{"formula": "gaseous W(CO)5(SMe2)⁺", "case": "doublet, cation of: pentacarbonyl(dimethyl sulfide)tungsten", "xc": "ωB97X-D3(BJ)", "shortest W-C distance (center to ligand) [Å]": 2.070, "longest W-C distance (center to ligand) [Å]": 2.129, "W-S distance [Å]": 2.470, "smallest C-W-C angle [degrees]": 89, "largest C-W-C angle [degrees]": 179, "smallest C-W-S angle [degrees]": 89}